Compound  Symmetry  Functional  CBM effective mass [m0]
sodium antimonate  P4/mbm  BLYP  0.37